Simulation summary

compound	space group	system	theory	remark	result
corundum (Al2O3)	-	N–C complex (N_O–C_Al), charge -1, spin 1/2, about C1 symmetry, nucleus: C with 1 N at 1.38 Å and 2 O at 1.44 Å, part of the defect and with the most spin	r2SCAN on HSE06 geometries	this charge is never the stable one	spin density integrated over the atom's Voronoi cell 0.654 electrons
4H-SiC	P63mc	Zn on Si's site, 4H polytype, charge +1, spin 3/2, on the hexagonal site of Si, about C3v symmetry, nucleus: Si with 4 C at 1.87 to 1.89 Å, 1.87 Å from the atom with the most spin, mean of 3 alike	DD-PBE0 on HSE06 geometries	-	spin density integrated over the atom's Voronoi cell 0.009 electrons
quartz (SiO2)	P3_221, no. 154	Mg at the Si position (Mg_Si), charge -1, spin 1/2, about C1 symmetry, nucleus: Si with 4 O at 1.60 to 1.62 Å, 3.5 Å from the atom with the most spin	DD-PBE0 on HSE06 geometries	HSE06, which gave the structure, may spread the hole too far	spin density integrated over the atom's Voronoi cell 0.000 electrons
c-Si	-	Cu–Zn complex (Cu_i–Zn_Si), charge +1, spin 1, about C3v symmetry, nucleus: Si with 4 Si at 2.36 to 2.37 Å, 3.79 Å from the atom with the most spin, mean of 6 alike	DD-PBE0 on HSE06 geometries	the ground state is unsure; probably depends on the cell's size	spin density integrated over the atom's Voronoi cell 0.029 electrons
beta-Si3N4	P6_3/m, no. 176	vacancy–vacancy complex (v_Si–v_N), charge +1, spin 1, on the N site with 3 Si at a mean 1.73 Å, about C1 symmetry, nucleus: Si with 4 N at 1.71 to 1.74 Å, 3.25 Å from the atom with the most spin, mean of 2 alike	r2SCAN on HSE06 geometries	-	spin density integrated over the atom's Voronoi cell 0.001 electrons
cubic GaAs	-	vacancy–N complex (v_Ga–N_As), charge -2, spin 1/2, about C1 symmetry, nucleus: Ga with 4 As at 2.44 to 2.47 Å, 2.44 Å from the atom with the most spin	PBEsol on HSE06 geometries	-	spin density integrated over the atom's Voronoi cell 0.010 electrons
monoclinic HfO2	-	interstitial Ru atom (Ru_i), charge +1, spin 1/2, about Ci symmetry, nucleus: Hf with 7 O at 2.04 to 2.24 Å, 7.03 Å from the atom with the most spin, mean of 2 alike	PBEsol on HSE06 geometries	-	spin density integrated over the atom's Voronoi cell 0.000 electrons
rutile SnO2	-	N at the O position (N_O), charge +2, spin 1/2, about C1 symmetry, nucleus: Sn with 5 O at 2.02 to 2.06 Å and 1 N at 2.25 Å, 2.25 Å from the atom with the most spin	HSE	this charge is never the stable one	spin density integrated over the atom's Voronoi cell -0.004 electrons; PAW-sphere s spin population of the atom -0.004 electrons; l = 1 component of the spin population in the atom's PAW sphere -0.005 electrons; atomic f spin population ρf (PAW sphere) 0.002 electrons
zinc-blende SiGe	F-43m	interstitial Fe, an ordered alloy, charge 0, spin 1, about Td symmetry, nucleus: Ge with 4 Si at 2.40 Å, 4.8 Å from the atom with the most spin, mean of 4 alike	PBEsol on HSE06 geometries	-	spin density integrated over the atom's Voronoi cell 0.001 electrons
rutile TiO2	P42/mnm	Fe on Ti's site, charge 0, spin 2, about D2h symmetry, nucleus: Fe with 6 O at 1.87 to 2.06 Å, part of the defect and with the most spin	PBEsol on HSE06 geometries	-	spin density integrated over the atom's Voronoi cell 3.097 electrons